Calculated properties

With HSE06 on r2SCAN geometries, we obtain for an O atom (bonded to 2 In and 2 Zn; 2.77 Å from the defect) at interstitial H (charge -1; as H on metal; nearest metals Zn at 1.6 Å, Zn at 1.7 Å, Zn at 2.8 Å, Zn at 2.8 Å and Ga at 3.0 Å) in amorphous In-Ga-Zn oxide (In:Ga:Zn = 2:1:3) (remark: such values missed their lab check; a learned potential made the glass; usually not the lowest form at this charge) a quadrupole coupling C_Q of ¹⁷O of -2.95 MHz.
Calculations on an O atom (bonded to 1 Ga and 2 Zn; 3.84 Å from the defect) at interstitial H (charge -1; as H on metal; nearest metals Zn at 1.7 Å, Zn at 1.8 Å, Zn at 2.8 Å, Zn at 3.3 Å and Zn at 3.4 Å) in amorphous Ga-Zn-O with Ga:Zn = 1:5 with LAK on r2SCAN geometries (remark: such values missed their lab check; a learned potential made the glass; usually not the lowest form at this charge) yield a quadrupole coupling C_Q of ¹⁷O of 4.81 MHz.
Calculations on an O atom (bonded to 3 In and 1 Zn; 3.12 Å from the defect) at an O vacancy (charge +2; the missing O was bonded to 3 In and 2 Zn; nearest metals In at 2.3 Å, Zn at 2.5 Å, In at 2.5 Å, Zn at 2.5 Å and In at 2.6 Å) in In-Ga-Zn oxide (amorphous, 4:1:1 metal atomic ratio) with LAK on r2SCAN geometries (remark: such values missed their lab check; a learned potential made the glass; includes a lasting rearrangement of the glass) yield a quadrupole coupling C_Q of ¹⁷O of 1.82 MHz.
Calculations on an O atom (bonded to 1 In, 2 Ga and 1 Zn; 2.57 Å from the defect) at an O vacancy (charge +2; the missing O was bonded to 1 In, 2 Ga and 1 Zn; nearest metals Ga at 1.9 Å, Zn at 2.2 Å, In at 2.3 Å, Ga at 2.4 Å and Ga at 3.5 Å) in In-Ga-Zn oxide (amorphous, 1:4:1 metal atomic ratio) with HSE06 on r2SCAN geometries (remark: such values missed their lab check; a learned potential made the glass; includes a lasting rearrangement of the glass) yield a quadrupole coupling C_Q of ¹⁷O of -3.06 MHz.
With HSE06 on r2SCAN geometries, we obtain for an O atom (bonded to 3 Ga at 1.82 to 1.99 Å) in amorphous Ga-Zn-O with Ga:Zn = 5:1 (defect-free, quenched sample 8) (remark: such values missed their lab check; a learned potential made the glass) a quadrupole coupling C_Q of ¹⁷O of 6.15 MHz.
Calculations on an O atom (bonded to 4 In; 2.68 Å from the defect) at an O vacancy (charge +2; the missing O was bonded to 4 In; nearest metals In at 2.4 Å, In at 2.4 Å, In at 2.4 Å, In at 2.5 Å and In at 3.1 Å) in glassy In2O3 with LAK on r2SCAN geometries (remark: such values missed their lab check; a learned potential made the glass) yield a quadrupole coupling C_Q of ¹⁷O of 1.80 MHz.
Calculations on an O atom (bonded to 2 In, 1 Ga and 1 Zn; 3.19 Å from the defect) at an O vacancy (charge 0; the missing O was bonded to 1 In, 2 Ga and 1 Zn; nearest metals Ga at 1.8 Å, In at 1.8 Å, Zn at 2.5 Å, Ga at 2.5 Å and Ga at 3.5 Å) in In-Ga-Zn oxide (amorphous, 3:2:1 metal atomic ratio) with LAK on r2SCAN geometries (remark: such values missed their lab check; a learned potential made the glass) yield a quadrupole coupling C_Q of ¹⁷O of 2.39 MHz.
Calculations on an O atom (bonded to 4 In; 2.97 Å from the defect) at interstitial H (charge -1; as H on metal; nearest metals In at 1.8 Å, In at 1.9 Å, Zn at 2.6 Å, In at 3.2 Å and Zn at 3.5 Å) in amorphous In-Zn-O with In:Zn = 2:1 with HSE06 on r2SCAN geometries (remark: such values missed their lab check; a learned potential made the glass; usually not the lowest form at this charge) yield a quadrupole coupling C_Q of ¹⁷O of 1.38 MHz.
Calculations on an O atom (bonded to 2 Ga and 1 Zn; 2.29 Å from the defect) at an O vacancy (charge +2; the missing O was bonded to 3 Zn; nearest metals Zn at 1.8 Å, Zn at 1.9 Å, Ga at 3.0 Å, Ga at 3.1 Å and Ga at 3.2 Å) in amorphous Ga-Zn oxide (Ga:Zn = 1:2) with HSE06 on r2SCAN geometries (remark: such values missed their lab check; a learned potential made the glass; includes a lasting rearrangement of the glass) yield a quadrupole coupling C_Q of ¹⁷O of 5.03 MHz.
With HSE06 on r2SCAN geometries, we obtain for an O atom (bonded to 2 In and 1 Zn; 3.50 Å from the defect) at an O vacancy (charge +2; the missing O was bonded to 2 In, 1 Ga and 1 Zn; nearest metals Zn at 2.3 Å, In at 2.5 Å, In at 2.7 Å, Ga at 2.9 Å and In at 3.1 Å) in amorphous In-Ga-Zn oxide (In:Ga:Zn = 3:1:1) (remark: such values missed their lab check; a learned potential made the glass; the sign means little, as η is near 1) a quadrupole coupling C_Q of ¹⁷O of 3.79 MHz.
Calculations on an O atom (bonded to 2 In and 2 Zn at 1.99 to 2.23 Å) in In-Ga-Zn oxide (amorphous, 2:1:1 metal atomic ratio) (defect-free, quenched sample 8) with r2SCAN (remark: such values missed their lab check; a learned potential made the glass; the sign means little, as η is near 1) yield a quadrupole coupling C_Q of ¹⁷O of -1.65 MHz and a field-gradient asymmetry η of 0.90.
Calculations on an O atom (bonded to 3 In and 1 Ga at 1.99 to 2.25 Å) in amorphous In-Ga-O with In:Ga = 2:1 (defect-free, quenched sample 4) with r2SCAN (remark: such values missed their lab check; a learned potential made the glass) yield a quadrupole coupling C_Q of ¹⁷O of 2.52 MHz and a field-gradient asymmetry η of 0.67.
With HSE06 on r2SCAN geometries, we obtain for an O atom (of a hydroxyl; neighbours In at 2.19 Å (which has 5 O), In at 2.27 Å (6 O), In at 2.29 Å (6 O); H at 0.987 Å; 0.99 Å from the defect) at interstitial H (charge +1; as a hydroxyl; nearest metals In at 2.6 Å, In at 2.7 Å, In at 2.8 Å, Zn at 3.0 Å and In at 3.1 Å) in amorphous In-Zn-O with In:Zn = 1:1 (remark: such values missed their lab check; a learned potential made the glass) a quadrupole coupling C_Q of ¹⁷O of -5.20 MHz and a field-gradient asymmetry η of 0.44.
With r2SCAN, we obtain for an O atom (bonded to 3 Ga; 2.72 Å from the defect) at an O vacancy (charge 0; the missing O was bonded to 4 Ga; nearest metals Ga at 1.9 Å, Ga at 1.9 Å, Ga at 2.4 Å, Ga at 2.8 Å and Ga at 3.1 Å) in amorphous In-Ga-O with In:Ga = 1:5 (remark: such values missed their lab check; a learned potential made the glass; includes a lasting rearrangement of the glass) a quadrupole coupling C_Q of ¹⁷O of 6.92 MHz and a field-gradient asymmetry η of 0.26.
Calculations on an O atom (bonded to 1 In and 2 Ga at 1.91 to 2.17 Å) in amorphous In-Ga-O with In:Ga = 1:2 (defect-free, quenched sample 8) with HSE06 on r2SCAN geometries (remark: such values missed their lab check; a learned potential made the glass) yield a quadrupole coupling C_Q of ¹⁷O of 5.43 MHz.
Calculations on an O atom (bonded to 2 Ga and 1 Zn; 3.00 Å from the defect) at an O vacancy (charge 0; the missing O was bonded to 2 Ga and 1 Zn; nearest metals Ga at 1.7 Å, Zn at 1.7 Å, Ga at 2.4 Å, Ga at 3.2 Å and Ga at 3.5 Å) in amorphous Ga-Zn-O with Ga:Zn = 2:1 with r2SCAN (remark: such values missed their lab check; a learned potential made the glass) yield a quadrupole coupling C_Q of ¹⁷O of 4.22 MHz and a field-gradient asymmetry η of 0.68.